{"formula": "rhombohedral ZnInGaO4", "sg": "R3m", "case": "Au_In, ordered model, q = +2", "xc": "r2SCAN", "smallest eigenvalue of the on-site force-constant matrix of Au [eV/Å²]": 35.5, "on-site IFC of Au (intermediate axis) [eV/Å²]": 45.2, "largest eigenvalue of the on-site force-constant matrix of Au [eV/Å²]": 45.2}
{"formula": "diamond cubic Si", "sg": "Fd-3m", "case": "interstitial Au, charge +1", "xc": "PBEsol", "remark": "from a small supercell, whose images affect the defect strongly; rough, as an atom is too loosely held to be harmonic", "smallest eigenvalue of the on-site force-constant matrix of Au [eV/Å²]": 0.8, "on-site IFC of Au (intermediate axis) [eV/Å²]": 11.5, "largest eigenvalue of the on-site force-constant matrix of Au [eV/Å²]": 11.5}